Simulation summary

- Cr monomer at an A step (square microfacet) on Cu(111): transition-state theory on r2SCAN+rVV10 (remark: this method missed its lab check on barriers; the prefactor is assumed, and may be tenfold off) rate per path of descending the step by exchange (25 °C) 890 s⁻¹, rate per path of descending the step by exchange (100 °C) 61000 s⁻¹, rate per path of descending the step by exchange (250 °C) 7.6e+06 s⁻¹, rate per path of descending the step by exchange (400 °C) 1.1e+08 s⁻¹
- adsorbed Al monomer at a type-B step (triangular microfacet) on Pd(111): transition-state theory on r2SCAN+rVV10 with PBEsol's prefactor (remark: this method missed its lab check on barriers; the adatom is metastable, as it's lower once it enters or rearranges the surface; the slab's magnetism may be an artefact; the prefactor is assumed, and may be tenfold off) rate per path of descending the step by exchange (25 °C) 8.4e+10 s⁻¹, rate per path of descending the step by exchange (100 °C) 1.8e+11 s⁻¹
- Pd monomer at an A step (square microfacet) on Rh(111): transition-state theory on RPBE with PBEsol's prefactor (remark: the same calculation in r2SCAN+rVV10 missed its lab check on barriers; the prefactor is assumed, and may be tenfold off) rate per path of descending the step by exchange (25 °C) 0.42 s⁻¹, rate per path of descending the step by exchange (100 °C) 140 s⁻¹, rate per path of descending the step by exchange (250 °C) 110000 s⁻¹, rate per path of descending the step by exchange (400 °C) 4.4e+06 s⁻¹
- adsorbed Ru monomer at a type-B step (triangular microfacet) on Re(0001): transition-state theory on PBEsol with r2SCAN+rVV10's prefactor (remark: the same calculation in r2SCAN+rVV10 missed its lab check on barriers; the prefactor is assumed, and may be tenfold off) rate per path of descending the step by exchange (25 °C) 7.8 s⁻¹, rate per path of descending the step by exchange (100 °C) 1800 s⁻¹, rate per path of descending the step by exchange (250 °C) 850000 s⁻¹, rate per path of descending the step by exchange (400 °C) 2.6e+07 s⁻¹
- Al monomer at an A step (square microfacet) on Ir(111): transition-state theory on r2SCAN+rVV10 (remark: this method missed its lab check on barriers; the prefactor is assumed, and may be tenfold off) rate per path of descending the step by exchange (25 °C) 180 s⁻¹, rate per path of descending the step by exchange (100 °C) 23000 s⁻¹, rate per path of descending the step by exchange (250 °C) 5.5e+06 s⁻¹, rate per path of descending the step by exchange (400 °C) 1.2e+08 s⁻¹
- isolated Al adatom at a close-packed step edge of Nb(110): transition-state theory on r2SCAN+rVV10 with PBEsol's prefactor (remark: this method missed its lab check on barriers; the program warned about an electronic state; the slab's magnetism may be an artefact; the prefactor is assumed, and may be tenfold off) rate per path of descending the step by exchange (25 °C) 1.4e+07 s⁻¹, rate per path of descending the step by exchange (100 °C) 1.7e+08 s⁻¹, rate per path of descending the step by exchange (250 °C) 2.8e+09 s⁻¹, rate per path of descending the step by exchange (400 °C) 1.4e+10 s⁻¹
- a single Sb adatom at an A step (with a square microfacet) of Hf(0001): transition-state theory on RPBE with PBEsol's prefactor (remark: the same calculation in r2SCAN+rVV10 missed its lab check on barriers; the slab's magnetism may be an artefact; the prefactor is assumed, and may be tenfold off) rate per path of descending the step by exchange (25 °C) 44000 s⁻¹, rate per path of descending the step by exchange (100 °C) 1.4e+06 s⁻¹, rate per path of descending the step by exchange (250 °C) 7.1e+07 s⁻¹, rate per path of descending the step by exchange (400 °C) 6.3e+08 s⁻¹
- one adsorbed Al atom at an A-type step (square microfacet) of Al(111) with an alternating Al–Bi step edge: transition-state theory on PBEsol with r2SCAN+rVV10's prefactor (remark: the same calculation in r2SCAN+rVV10 missed its lab check on barriers; the adatom is metastable, as it's lower once it enters or rearranges the surface; the added element's arrangement is assumed; the prefactor is assumed, and may be tenfold off; only a scale, as the barrier is under 3 kT) rate per path of descending the step by exchange (25 °C) 5.7e+11 s⁻¹, rate per path of descending the step by exchange (100 °C) 8.3e+11 s⁻¹, rate per path of descending the step by exchange (250 °C) 1.3e+12 s⁻¹, rate per path of descending the step by exchange (400 °C) 1.6e+12 s⁻¹